Relaxed structures from a DFT study of randomly placed Pd atoms on Ti sites in TiSi2 (Fddd); 2.9 per 100 lattice sites, or 9% of the Ti sites

They can include metastable forms, forms that only their symmetry keeps from distorting, and reference structures, such as a clean host or a free molecule. Many lattices were held, and may come from another functional. Learned potentials proposed many of the starting structures, and made any amorphous part.

A periodic cell (6 Pd, 140 Si and 64 Ti atoms), relaxed in PBEsol with the lattice free:
210
Lattice="-4.7333 -12.2715 4.2687 4.738 4.0911 12.8133 -11.8405 8.1838 4.2689" pbc="T T T"
Pd -3.546 -2.056 2.09
Si -1.111 -0.633 2.111
Si -3.559 0.798 2.126
Si -1.12 -3.438 2.164
Si -4.797 -10.863 4.245
Ti -4.721 -8.174 4.276
Si -2.367 -6.829 4.267
Si -4.742 -5.362 4.265
Ti -7.1 -4.063 4.264
Ti -2.396 -4.085 4.276
Si -4.735 -2.744 4.265
Si -7.096 -1.339 4.26
Si -2.376 -1.318 4.264
Ti -4.74 -0.001 4.273
Ti -0.012 -0.018 4.262
Si -7.112 1.312 4.265
Si -2.369 1.303 4.267
Si -9.477 2.744 4.252
Si -4.735 2.754 4.271
Ti -7.113 4.08 4.273
Si -9.473 5.312 4.279
Ti -5.897 -10.238 6.399
Si -8.289 -8.88 6.408
Si -3.55 -8.907 6.414
Si -10.662 -7.488 6.409
Si -5.913 -7.485 6.397
Ti -8.282 -6.163 6.403
Ti -3.547 -6.128 6.396
Si -10.655 -4.909 6.402
Si -5.913 -4.916 6.401
Si -1.169 -4.818 6.394
Si -8.291 -3.505 6.406
Si -3.481 -3.437 6.436
Pd -10.743 -2.082 6.359
Ti -1.204 -2.06 6.414
Si -13.08 -0.697 6.41
Si -3.492 -0.678 6.39
Si -8.269 -0.578 6.384
Si -1.181 0.72 6.408
Si -10.656 0.844 6.387
Si -5.926 0.842 6.409
Ti -3.553 2.04 6.4
Ti 1.189 2.032 6.41
Ti -13.024 2.05 6.397
Ti -8.284 2.078 6.392
Si -10.648 3.391 6.402
Si -5.917 3.401 6.405
Si -1.19 3.365 6.41
Si -8.284 4.835 6.408
Si -3.546 4.789 6.409
Ti -10.658 6.131 6.414
Ti -5.935 6.163 6.397
Si -8.284 7.435 6.445
Pd -5.925 -2.069 6.464
Si -4.72 -9.531 8.54
Ti -7.096 -8.182 8.542
Ti -2.343 -8.201 8.533
Si -9.468 -6.853 8.55
Si -4.719 -6.848 8.533
Si -11.786 -5.432 8.535
Si -7.114 -5.414 8.547
Si -2.373 -5.387 8.538
Ti -9.461 -4.077 8.545
Ti -0.013 -4.077 8.546
Si -9.458 -1.281 8.537
Si -0.002 -1.329 8.534
Ti -11.823 0.024 8.515
Ti -7.131 -0.006 8.532
Ti -2.395 -0.006 8.536
Si -9.464 1.301 8.519
Si -4.741 1.306 8.543
Si -0.002 1.342 8.535
Si -11.836 2.759 8.532
Si -7.105 2.762 8.537
Si -2.37 2.75 8.537
Si 2.369 2.778 8.545
Ti -9.477 4.097 8.538
Ti -4.738 4.093 8.543
Ti 0.028 4.102 8.523
Si -7.106 5.432 8.548
Si -2.364 5.421 8.536
Ti -4.719 -4.129 8.562
Pd -14.119 -4.041 8.566
Si -7.119 -2.789 8.569
Si -2.374 -2.763 8.562
Si -11.709 -2.688 8.592
Si -4.733 -1.279 8.561
Si -14.189 -1.229 8.552
Si -11.842 5.455 8.556
Si -9.475 6.858 8.552
Si -3.604 -7.54 10.648
Ti -5.902 -6.13 10.669
Pd -1.157 -6.145 10.711
Si -8.282 -4.801 10.679
Si -3.612 -4.73 10.715
Si -5.92 -3.365 10.686
Si -15.384 -3.331 10.68
Si -10.646 -3.345 10.711
Si -1.186 -3.273 10.681
Ti -8.3 -2.057 10.678
Ti -12.991 -2.005 10.696
Ti -3.565 -2.036 10.685
Ti 1.183 -2.014 10.684
Si -10.655 -0.757 10.661
Si -5.945 -0.705 10.674
Si -1.191 -0.688 10.672
Si -13.017 0.707 10.653
Si -3.555 0.704 10.679
Si 1.184 0.737 10.663
Si -8.296 0.771 10.659
Ti -10.656 2.05 10.653
Ti -5.948 2.028 10.677
Ti -1.175 2.044 10.67
Si -8.285 3.366 10.664
Si -3.547 3.386 10.672
Si 1.188 3.379 10.675
Si -10.66 4.792 10.675
Si -5.919 4.791 10.677
Si -1.169 4.807 10.669
Ti -8.287 6.14 10.684
Ti -3.539 6.124 10.676
Si -10.671 7.478 10.681
Si -5.911 7.461 10.69
Si -8.28 8.874 10.688
Si -2.373 -6.892 12.826
Si -9.47 -5.446 12.815
Si -4.724 -5.447 12.827
Si 0.007 -5.379 12.842
Ti -11.837 -4.098 12.824
Ti -7.1 -4.104 12.819
Ti -2.352 -4.074 12.826
Si -9.454 -2.887 12.825
Si -14.198 -2.787 12.811
Si -4.725 -2.77 12.83
Si 0.011 -2.78 12.804
Si -11.884 -1.354 12.83
Si -7.044 -1.393 12.792
Si -2.361 -1.335 12.812
Pd -9.485 0.022 12.793
Ti -4.743 -0.003 12.807
Ti 0.016 -0.009 12.8
Si 2.379 1.277 12.791
Si -11.94 1.379 12.764
Si -7.035 1.396 12.831
Si -2.373 1.359 12.792
Si -4.73 2.769 12.8
Si 0 2.808 12.793
Si -9.484 2.863 12.791
Ti -7.112 4.103 12.806
Ti -2.348 4.082 12.808
Ti 2.376 4.109 12.807
Si -4.738 5.434 12.806
Si 0.002 5.413 12.814
Si -9.488 5.45 12.812
Si -7.096 6.847 12.812
Si -2.367 6.845 12.811
Ti -9.474 8.176 12.809
Ti -4.735 8.207 12.819
Si -7.099 9.515 12.82
Si -1.163 -7.469 14.942
Si 1.186 -3.375 14.937
Ti -10.644 -2.06 14.945
Ti -5.939 -2.016 14.948
Ti -1.176 -2.048 14.942
Si -8.286 -0.761 14.948
Si 1.183 -0.812 14.942
Si -3.551 -0.711 14.941
Si -5.931 0.704 14.942
Si -1.255 0.668 14.904
Ti -8.298 2.059 14.933
Ti -3.54 2.051 14.943
Si -10.6 3.404 14.924
Si -5.911 3.374 14.926
Si -8.293 4.821 14.948
Si -3.555 4.809 14.934
Ti -5.925 6.123 14.943
Si -8.285 7.478 14.945
Si -3.556 7.464 14.94
Ti -3.535 -6.131 14.96
Si -5.911 -4.8 14.955
Si -1.177 -4.8 14.96
Si -8.279 -3.369 14.952
Si -3.546 -3.381 14.953
Si -13.019 -0.813 14.957
Si -10.555 0.668 14.977
Si -1.246 3.422 14.958
Ti -1.184 6.135 14.955
Si -5.922 8.916 14.954
Ti -8.261 10.27 14.953
Si -7.11 2.804 17.034
Si -2.371 -5.408 17.093
Ti -4.731 -4.08 17.086
Si -7.104 -2.759 17.082
Si -2.351 -2.751 17.078
Si -9.471 -1.301 17.085
Si -4.721 -1.312 17.078
Ti -11.826 -0.013 17.086
Ti -7.102 -0.017 17.074
Si -9.476 1.336 17.072
Si -4.735 1.31 17.06
Ti -9.473 4.037 17.074
Ti -4.727 4.078 17.073
Si -7.108 5.399 17.079
Si -9.465 6.881 17.08
Ti -7.122 8.189 17.092
Si -7.178 10.862 17.11
Ti -8.287 -2.048 19.229
Si -10.652 -0.753 19.231
Si -8.386 0.673 19.164
Ti -10.642 2.058 19.223

A periodic cell (6 Pd, 140 Si and 64 Ti atoms), relaxed in PBEsol with the lattice free:
210
Lattice="-11.8377 -4.0949 -0.0051 2.3686 -12.2777 8.5197 -2.3645 8.1965 12.795" pbc="T T T"
Ti -10.642 -6.127 2.125
Si -8.288 -4.832 2.139
Si -10.65 -3.37 2.126
Si -5.914 -3.388 2.121
Si -1.165 -3.329 2.093
Ti -8.282 -2.034 2.118
Ti -3.534 -2.02 2.115
Si -5.909 -0.691 2.131
Si -1.167 -0.712 2.137
Pd -9.469 -8.177 4.228
Si 0.011 -5.569 4.243
Pd -2.375 -4.067 4.216
Si -4.789 -2.685 4.225
Si -0.005 -2.607 4.242
Si -11.839 -1.309 4.25
Ti -4.733 -8.166 4.268
Si -2.368 -6.982 4.251
Si -7.05 -6.799 4.292
Si -4.776 -5.448 4.29
Si -9.472 -5.302 4.265
Ti -11.829 -4.054 4.269
Ti -7.09 -4.083 4.269
Si -9.461 -2.733 4.252
Si -7.106 -1.319 4.258
Si -2.366 -1.202 4.261
Ti -4.723 0.013 4.268
Si -2.366 1.374 4.26
Si -8.286 -11.538 6.386
Ti -10.679 -10.219 6.373
Ti -5.932 -10.201 6.37
Si -8.293 -8.912 6.383
Si -3.548 -8.915 6.397
Si 1.176 -8.908 6.389
Si -10.669 -7.5 6.398
Si -5.915 -7.492 6.409
Si -1.176 -7.432 6.387
Ti -8.322 -6.147 6.413
Ti -3.524 -6.14 6.4
Si -10.674 -4.861 6.39
Si -5.922 -4.778 6.405
Si -1.179 -4.787 6.393
Si -8.295 -3.378 6.39
Si -3.546 -3.348 6.384
Ti -10.664 -2.058 6.377
Ti -5.902 -2.06 6.371
Ti -1.168 -2.072 6.377
Si -8.286 -0.692 6.383
Si -3.545 -0.73 6.394
Si -5.919 0.711 6.393
Si -1.189 0.745 6.396
Si -10.654 0.768 6.394
Ti -3.536 2.061 6.409
Si -1.188 3.349 6.377
Si -9.462 -15.028 8.518
Si -7.102 -13.599 8.523
Si -2.366 -13.617 8.514
Ti -9.474 -12.282 8.503
Ti -4.741 -12.273 8.532
Ti 0.008 -12.281 8.531
Si -7.097 -10.947 8.521
Si -2.366 -10.935 8.527
Si -9.413 -9.576 8.501
Si -4.745 -9.516 8.527
Si -0.01 -9.533 8.523
Ti -7.125 -8.181 8.518
Ti -2.365 -8.169 8.515
Si -4.743 -6.851 8.526
Si -0.004 -6.946 8.522
Si -11.842 -5.375 8.524
Si -7.091 -5.43 8.526
Ti -9.48 -4.112 8.506
Ti -4.713 -4.104 8.513
Si -11.837 -2.855 8.512
Si -7.089 -2.767 8.519
Si -2.433 -2.724 8.513
Si -9.408 -1.382 8.491
Si -4.741 -1.328 8.52
Pd -11.822 -0.03 8.514
Ti -7.124 0.019 8.53
Ti -2.361 -0.012 8.524
Si -4.741 1.323 8.525
Si -7.095 2.748 8.517
Si -2.421 2.689 8.545
Ti -4.725 4.097 8.52
Si -9.415 -6.805 8.566
Si -2.433 -5.476 8.564
Pd -0.007 -4.11 8.605
Si -9.415 1.376 8.555
Si -8.282 -12.974 10.642
Si -1.183 -11.551 10.646
Ti -8.302 -10.215 10.639
Ti 1.19 -10.229 10.643
Si -5.915 -8.893 10.647
Si 1.186 -7.451 10.647
Si -8.284 -4.798 10.648
Si -5.92 -3.361 10.643
Ti -8.293 -2.041 10.643
Ti -3.54 -2.045 10.648
Si -5.907 -0.738 10.648
Si -13.077 0.68 10.609
Si -8.219 3.461 10.637
Ti -3.511 6.133 10.64
Si -5.921 -11.556 10.662
Ti -3.552 -10.23 10.656
Si -10.642 -8.951 10.679
Si -1.184 -8.893 10.657
Si -8.283 -7.495 10.674
Si -3.549 -7.479 10.657
Ti -1.18 -6.157 10.668
Ti -10.662 -6.131 10.675
Ti -5.918 -6.131 10.663
Si -3.556 -4.786 10.675
Si -10.648 -3.391 10.653
Si -1.205 -3.338 10.689
Si -10.637 -0.844 10.654
Si -1.182 -0.732 10.657
Si -8.228 0.652 10.68
Si -3.55 0.702 10.651
Ti -5.926 2.039 10.662
Ti -1.167 2.03 10.651
Pd -10.636 2.099 10.679
Si -3.548 3.394 10.657
Si -5.908 4.822 10.652
Ti -7.114 -12.278 12.787
Si -9.478 -10.941 12.772
Si -4.74 -10.936 12.787
Si -7.108 -9.52 12.784
Si -2.369 -9.516 12.786
Ti -9.478 -8.185 12.796
Ti -4.739 -8.187 12.783
Ti 0.003 -8.161 12.776
Si -7.1 -6.855 12.788
Si -2.371 -6.838 12.793
Si -9.461 -5.443 12.789
Si -4.732 -5.418 12.792
Si -0.01 -5.416 12.8
Ti -11.835 -4.08 12.782
Ti -7.095 -4.111 12.777
Ti -2.381 -4.086 12.819
Si -4.725 -2.815 12.775
Si 0.009 -2.768 12.808
Si -9.464 -2.739 12.776
Si -2.367 -1.357 12.783
Si -11.831 -1.283 12.777
Si -7.1 -1.298 12.787
Ti -9.459 -0.021 12.797
Ti -4.743 0.033 12.787
Si -11.825 1.281 12.775
Si -7.113 1.342 12.8
Si -2.369 1.354 12.776
Si -9.462 2.827 12.813
Si -4.723 2.792 12.771
Ti -11.822 4.12 12.804
Ti -7.108 4.104 12.776
Ti -2.336 4.109 12.771
Si -9.46 5.428 12.792
Si -4.731 5.438 12.77
Si -2.356 6.842 12.794
Ti -10.636 -10.225 14.919
Ti -5.94 -10.246 14.927
Si -8.276 -8.929 14.914
Si -3.557 -8.892 14.916
Si -10.648 -7.477 14.926
Si -5.918 -7.498 14.921
Si -1.175 -7.497 14.903
Ti -8.282 -6.148 14.922
Ti -3.551 -6.145 14.928
Si -5.917 -4.91 14.916
Si -10.664 -4.82 14.913
Si -1.171 -4.81 14.934
Si -8.342 -3.448 14.89
Ti -10.648 -2.053 14.906
Pd -5.903 -2.062 14.906
Ti -1.192 -2.043 14.929
Si -13.009 -0.723 14.895
Si -3.497 -0.652 14.887
Si -8.352 -0.615 14.942
Si -10.642 0.794 14.907
Si -1.18 0.751 14.922
Si -5.905 0.862 14.931
Ti -3.538 2.074 14.916
Si -5.911 3.382 14.898
Si -3.488 -3.443 14.954
Ti -8.282 2.068 14.954
Si -9.463 -9.386 17.043
Si -0.048 -6.781 17.014
Si -11.833 -5.445 17.049
Si -7.109 -5.399 17.049
Ti -9.463 -4.063 17.033
Si -11.838 -2.87 17.046
Si -9.409 -1.394 17.021
Ti -2.386 -0.03 17.042
Ti -7.114 -8.163 17.06
Si -9.469 -6.839 17.051
Si -4.739 -6.846 17.052
Si -2.378 -5.428 17.062
Ti -4.745 -4.108 17.063
Ti 0.026 -4.1 17.074
Si -7.103 -2.797 17.053
Si -2.371 -2.747 17.065
Si -4.74 -1.311 17.062
Si -10.691 -8.837 19.209
Si -8.279 -7.332 19.188
Ti -10.645 -6.12 19.188
Ti -5.913 -6.108 19.174
Si -8.279 -4.765 19.18
Si -3.539 -4.783 19.191
Si -5.92 -3.352 19.194
Si -1.185 -3.373 19.187
Ti -3.557 -2.046 19.181

A periodic cell (6 Pd, 140 Si and 64 Ti atoms), relaxed in PBEsol with the lattice free:
210
Lattice="-11.837 -0.0053 -4.2613 -2.374 -12.2888 8.5259 -2.3664 8.193 12.7916" pbc="T T T"
Ti -10.652 -2.035 -2.13
Si -8.281 -0.717 -2.128
Si -10.643 0.729 -2.127
Si -11.828 -5.383 0.016
Ti -9.486 -4.125 0.002
Si -11.832 -2.779 0.003
Si -7.101 -2.763 0.004
Si -9.466 -1.357 0.007
Si -4.739 -1.334 0.009
Ti -11.827 -0.005 0.004
Ti -7.099 -0.008 -0.003
Ti -2.367 0.011 -0.001
Si -9.461 1.222 0.008
Si -13.027 -7.487 2.131
Ti -10.653 -6.145 2.131
Si -13.019 -4.819 2.137
Si -8.282 -4.84 2.131
Si -10.662 -3.391 2.135
Si -5.927 -3.374 2.13
Si -1.179 -3.257 2.143
Ti -13.022 -2.067 2.132
Ti -8.289 -2.064 2.137
Ti -3.547 -2.036 2.137
Si -10.655 -0.727 2.141
Si -5.925 -0.713 2.132
Si -1.181 -0.686 2.137
Si -13.016 0.688 2.142
Si -8.283 0.72 2.138
Si -3.548 0.694 2.136
Ti -10.643 2.022 2.146
Ti -5.933 2.044 2.13
Si -13.014 3.385 2.147
Pd -9.476 -8.175 4.216
Si -11.897 -6.808 4.245
Si -11.913 -9.577 4.279
Si -7.041 -6.794 4.279
Si -4.72 -5.427 4.259
Si -9.476 -5.32 4.269
Ti -11.841 -4.1 4.283
Ti -7.107 -4.085 4.261
Ti -2.358 -4.085 4.273
Si -9.479 -2.75 4.27
Si -4.732 -2.748 4.266
Si -11.842 -1.347 4.26
Si -7.109 -1.335 4.268
Si -2.362 -1.339 4.268
Ti -9.479 0.001 4.265
Ti -4.737 -0.005 4.261
Si -11.845 1.33 4.272
Si -7.108 1.335 4.268
Si -2.372 1.319 4.266
Si -9.477 2.766 4.279
Si -4.743 2.766 4.264
Ti -11.836 4.084 4.27
Si -8.288 -11.555 6.392
Ti -10.654 -10.241 6.393
Ti -5.932 -10.211 6.391
Si -13.01 -8.941 6.407
Si -8.301 -8.926 6.386
Si -3.559 -8.909 6.409
Si -10.659 -7.493 6.411
Si -5.911 -7.476 6.396
Ti -8.305 -6.157 6.411
Ti -13.013 -6.146 6.386
Ti -3.557 -6.132 6.384
Si -10.653 -4.867 6.4
Si -5.922 -4.815 6.391
Si -13.022 -3.368 6.393
Si -8.295 -3.375 6.4
Si -3.555 -3.38 6.394
Ti -5.923 -2.065 6.389
Ti -10.663 -2.046 6.397
Si -13.029 -0.683 6.384
Si -8.29 -0.711 6.396
Si -3.553 -0.707 6.388
Si -10.656 0.715 6.403
Si -5.923 0.706 6.389
Ti -13.044 2.042 6.407
Ti -8.288 2.036 6.406
Ti -3.547 2.052 6.38
Si -10.657 3.383 6.402
Si -5.919 3.376 6.394
Si -13.015 4.802 6.404
Si -8.282 4.799 6.407
Ti -10.651 6.137 6.406
Si -7.1 -10.968 8.525
Si -2.371 -10.954 8.529
Si -9.407 -9.59 8.51
Si -4.738 -9.496 8.536
Ti -7.11 -8.207 8.514
Si -4.728 -6.897 8.514
Si -14.27 -6.802 8.515
Si -7.099 -5.368 8.525
Si -2.387 -5.433 8.517
Si -11.84 -5.335 8.529
Ti -14.238 -4.107 8.524
Ti -9.46 -4.109 8.538
Ti -4.75 -4.078 8.523
Si -11.832 -2.756 8.529
Si -7.109 -2.767 8.519
Si -2.38 -2.743 8.521
Si -14.163 -1.381 8.488
Si -9.475 -1.331 8.523
Si -4.74 -1.312 8.51
Ti -11.875 0.015 8.538
Ti -7.101 0.018 8.526
Ti -2.383 -0.006 8.526
Si -9.475 1.345 8.533
Si -4.741 1.326 8.509
Si -2.37 2.743 8.523
Si -11.837 2.752 8.517
Si -7.103 2.753 8.528
Ti -14.22 4.121 8.535
Ti -9.474 4.09 8.536
Ti -4.739 4.077 8.535
Si -11.842 5.443 8.532
Si -7.102 5.425 8.526
Si -2.367 5.409 8.543
Si -9.466 6.833 8.534
Si -14.203 6.864 8.53
Si -14.267 -9.609 8.562
Pd -11.865 -8.2 8.577
Ti -2.373 -8.169 8.556
Si -9.386 -6.784 8.566
Si -14.153 1.402 8.554
Si -8.352 -7.565 10.645
Si -3.496 -4.738 10.622
Ti -13.057 -2.052 10.638
Si -10.648 -0.723 10.648
Si -8.29 0.702 10.646
Si -3.553 0.781 10.64
Si -12.954 3.468 10.641
Ti -3.54 -10.233 10.674
Si -10.653 -8.974 10.674
Si -5.932 -9.014 10.658
Si -3.49 -7.558 10.683
Si -13.034 -7.453 10.685
Pd -5.92 -6.156 10.65
Ti -10.662 -6.133 10.672
Si -13.023 -4.859 10.661
Si -8.355 -4.739 10.689
Si -10.674 -3.373 10.656
Si -5.933 -3.231 10.653
Ti -8.272 -2.025 10.661
Ti -3.576 -2.044 10.654
Si -5.921 -0.726 10.654
Si -12.975 0.653 10.682
Ti -10.673 2.052 10.657
Ti -5.902 2.065 10.655
Si -8.281 3.394 10.656
Si -3.536 3.373 10.651
Si -10.647 4.816 10.667
Si -5.912 4.822 10.656
Ti -8.277 6.139 10.668
Ti -3.546 6.16 10.664
Si -5.915 7.485 10.663
Si -7.162 1.381 12.75
Ti -9.463 -8.175 12.781
Ti -4.739 -8.226 12.793
Si -11.847 -6.885 12.801
Si -7.105 -6.909 12.795
Si -9.467 -5.465 12.8
Si -14.212 -5.449 12.804
Si -4.745 -5.427 12.797
Ti -11.841 -4.101 12.789
Ti -7.089 -4.115 12.793
Si -4.736 -2.94 12.759
Si -14.213 -2.759 12.794
Si -9.469 -2.76 12.775
Si -7.169 -1.398 12.824
Si -11.849 -1.332 12.776
Ti -14.237 -0.025 12.77
Ti -9.448 -0.031 12.796
Pd -4.72 0.048 12.785
Si -11.856 1.333 12.793
Si -9.477 2.764 12.784
Si -4.732 2.911 12.768
Ti -7.084 4.09 12.798
Si -4.737 5.447 12.792
Si -5.929 -7.5 14.928
Ti -8.282 -6.164 14.921
Ti -3.548 -6.176 14.918
Si -5.927 -4.966 14.942
Si -15.391 -4.805 14.931
Si -10.671 -4.832 14.926
Si -8.356 -3.483 14.898
Si -3.503 -3.459 14.946
Si -13.025 -3.378 14.925
Ti -10.652 -2.066 14.902
Pd -5.887 -2.114 14.917
Ti -15.387 -2.037 14.917
Si -13.035 -0.766 14.897
Si -3.509 -0.79 14.884
Si -8.362 -0.638 14.947
Si -10.651 0.758 14.902
Si -5.975 0.779 14.882
Ti -8.281 2.034 14.914
Si -5.973 3.457 14.947
Pd -3.569 2.095 14.952
Ti -9.464 -4.091 17.048
Si -11.84 -2.872 17.043
Si -9.397 -1.419 17.029
Ti -7.079 0.02 17.03
Si -7.117 -5.421 17.064
Ti -14.204 -4.101 17.062
Ti -4.748 -4.115 17.067
Si -7.111 -2.826 17.066
Si -4.749 -1.274 17.065
Si -4.739 1.285 17.07
Si -5.918 -3.354 19.192
